DFT results

Compound	Method	Closest Cu separation at the diffusion saddle point (lowest-barrier hop) [Å]	Elevation above the unadsorbed surface's outermost atom at the activated state of the easiest hop [Å]	net Bader charge at the saddle point of the lowest-energy hopping path [e]	abs(μ_spin) on the adatom (Hirshfeld, easiest-hop saddle) [μB]
single Mn atom adsorbed on the Cu(110) surface at a biaxial tensile strain of 3%	r2SCAN+rVV10	2.40	1.22	0.61	4.65